DFT results

We ran HSE06 on oxygen vacancy in amorphous In–Si–Zn–O (In:Si:Zn = 3:1:2) (23 electron-trapping sites sampled, Fermi level at the CBM) (remark: a learned potential made the glass; not checked against measurements) and found that its percentage of sites whose stable charge state is +2 is 57 % and its percentage of sites whose stable charge state is 0 is 43 %.